Interstitial F in wurtzite ZnO in P63mc (charge -1, no free-carrier scattering, 1e20 defects/cm³, 300 K, relaxation-time approximation) was studied in HSE06 (partly with r²SCAN force constants) + T-matrix and Boltzmann transport (remark: the same calculation in r2SCAN missed its lab check on dopants that give free carriers; the defect's scattering is probably a little low), where its frequency below which phonons carry 50% of the heat equals 1.9 THz and its phonon MFP at 50% thermal conductivity accumulation equals 170 nm. Within optB88-vdW//rev-vdW-DF2, the reaction CH3C* + O* → CH2C* + OH* on Co(0001) (remark: the same calculation in rev-vdW-DF2 missed its lab check) is found to have an activation barrier with respect to the separately adsorbed reactants of 1.39 eV. Within RPBE//r²SCAN+rVV10, the reaction Co(C5H5)(CO)* → Co(C5H5)* + CO* (further dissociation; following CoCp(CO)2 → Co(C5H5)(CO)* + CO*; the grafted Co is bonded to three Mo of the surface) on uncovered Mo(110) surface (A = 1.12 nm² per surface cell) (remark: not checked against measurements; its electronic state is in doubt) is found to have an energy of the products relative to the reactants of 0.10 eV and a reaction energy into the product at the optimal site identified of 0.12 eV. the reaction SiH3N(CH3)2* → N(CH3)2* + SiH3* on Si-terminated Mo3Si(110) was studied in optB88-vdW//rev-vdW-DF2 (remark: the same calculation in rev-vdW-DF2 missed its lab check; the barrier may be too low, as DFT didn't follow the whole path), where its intrinsic activation energy of the surface step, from the adsorbed reactant equals 1.52 eV and its TS energy vs. gas-phase reactant equals -0.57 eV. Within LAK ΔSCF on r²SCAN geometries, a Ga atom (neighbours O at 1.86, 1.87, 1.92 and 1.96 Å; nearest metal Ga at 2.87 Å; 2.26 Å from the defect) at an O vacancy (charge +2; the missing O was bonded to 1 In and 2 Ga; nearest metals Ga at 2.3 Å, In at 2.3 Å, Ga at 2.8 Å, Ga at 3.2 Å and Ga at 3.2 Å) in amorphous mixed oxide of indium, gallium and zinc in the atomic proportions 1:3:2 (remark: not checked against measurements; a learned potential made the glass; without the cell's charged background, about 0.2 eV higher per unit of positive charge) is found to have a Ga 2p chemical shift in binding energy, referenced to the average of all Ga sites in the defect-free film of 0.89 eV. Within r²SCAN+rVV10, a surface Hf atom (bonded to 4 O and 4 F; 2.7 Å below the adsorbate-free surface's top heavy atom; one of 3 alike) beside intact adsorbed aniline on fluorinated monoclinic HfO2(-111), with 18.3 F per nm² (coverage 0.76 per nm²) (remark: the surface is metastable, as it has a lower form; a bond of the surface opens) is found to have a d_min(Hf–O) of 2.00 Å, a length of the longest hafnium–oxygen bond of 2.16 Å, a d_min(Hf–F) of 2.05 Å and a length of the longest hafnium–fluorine bond of 2.45 Å. Within DFT-r2SCAN, an O atom (bonded to 2 In, 1 Ga and 1 Zn; 3.52 Å from the defect) at interstitial H (charge +1; as a hydroxyl; nearest metals Ga at 2.5 Å, In at 2.8 Å, In at 2.9 Å, In at 3.0 Å and In at 3.0 Å) in low-density a-InGaZnO4 model with ρ = 4.75 g·cm⁻³ (remark: not checked against measurements; a learned potential made the glass; includes a lasting rearrangement of the glass; without the cell's charged background, about 0.2 eV higher per unit of positive charge; with the core hole its sign may differ) is found to have a ΔEB(O 1s, initial state) with respect to the pristine-film O average of 0.02 eV and a ΔEB(O 1s, initial state) with respect to the same site in the defect-free cell of -0.15 eV. SrCu4As2 in R-3m (relaxed using the r2SCAN functional) was studied in r²SCAN + Boltzmann transport with a constant relaxation time (remark: this method missed its lab check on Hall coefficients for a constant mean free path), where its ordinary low-field Hall coefficient RH for B ∥ a at 295 K (negative for electrons) equals -9.15 ×10⁻¹⁰ m³/C, its low-field ordinary Hall coefficient RH at 295 K for B ∥ c equals 12.8 ×10⁻¹⁰ m³/C and its low-field ordinary Hall constant at 295 K, averaged over field directions (positive if hole-like) equals -1.85 ×10⁻¹⁰ m³/C.